Compound & Space group & Case & Theory & Remark & Result \\
\hline
(011) monoclinic MoTe$_{2}$O$_{7}$ surface & P2$_{1}$/c & outermost layer a half layer of O, subsurface Te, from the bulk band edges & HSE06 hybrid DFT & - & ionization energy 8.5 eV \\
(100) triclinic C$_{30}$H$_{28}$Co$_{2}$N$_{6}$O$_{10}$ surface & P$\bar{1}$ & outermost layer H (out of CH$_{2}$), subsurface HO (out of C$_{2}$H$_{3}$O), O, H (out of CoHO), CoO (out of CoHO), CH, H, CHNO, CN, CH, C$_{2}$H$_{2}$ (out of C$_{2}$H$_{3}$O), C, C, CHNO, CH$_{2}$, CH (out of CH$_{2}$) and 2 C & r2SCAN+rVV10 & - & empty surface states below conduction bottom 0.29 eV; tensile surface stress averaged over directions 0.0 N/m \\
BiScSe3 & P21/m & (10-2) surface, ending in Se over Se and Sc, from the bulk band edges & r2SCAN+rVV10 & - & electron affinity 4.2 eV \\
(110) orthorhombic TaCaO$_{2}$N surface & Pmc2$_{1}$ & outermost layer O, subsurface Ta, O and Ca$_{2}$ON & r2SCAN meta-GGA & - & outer atoms move out from slab middle (O) -0.12 Å \\
zircon (ZrSiO$_{4}$) & - & V$_\text{O}$–F$_\text{O}$ center & PBE0 & - & transition level above valence band (+3/+1) 3.70 eV; transition level above valence band (+1/-1) 5.84 eV; transition level above valence band (-1/-2) 6.16 eV \\
(100) monoclinic SrSnP$_{2}$O$_{8}$ surface & C2/c & outermost layer a half layer of Sr, subsurface O, from the bulk band edges & r2SCAN meta-GGA & - & ionization energy 4.9 eV \\
(110) cubic HfS$_{2}$ surface & Fd$\bar{3}$m & outermost layer a half layer of HfS$_{2}$, subsurface HfS$_{2}$, from the bulk band edges & HSE06 hybrid DFT & - & electron affinity 5.5 eV \\
Ru7IrO16 & Immm & (011) surface, ending in half a plane of RuO2 over O, Ru, O, RuO2, O, Ru, O and IrO2 & r2SCAN meta-GGA & - & tensile surface stress averaged over directions 0.4 N/m \\
InP & - & Se$_\text{P}$–Mg$_\text{In}$ center & HSE06 hybrid DFT & - & net spin moment (charge 0) 0 μB \\
AgIn0.633Al0.367O2 & R-3m & random alloy & r2SCAN meta-GGA & - & mean nearest neighbour distances (In–O) 2.17 Å; mean nearest neighbour distances (Al–O) 1.95 Å \\
orthorhombic Ta$_{3}$La$_{2}$O$_{8}$S$_{2}$ & Pnnm & point defect V$_\text{Ta}$, 4e Wyckoff site, (x, y, z) = (0, 0, 0.29) & r2SCAN with HSE06 band edges & Its formation energy is below zero at every Fermi level, so either the crystal takes up this defect in bulk, or a competing phase that would limit it isn't listed & emission width at 300 K (electron capture at charge +1) 0.34 eV \\
orthorhombic ZrO$_{2}$ & Pca2$_{1}$ & point defect Ag$_\text{Zr}$ & HSE06 hybrid DFT & - & transition level above valence band (-2/-3) 2.67 eV; transition level below conduction band (-2/-3) 2.84 eV \\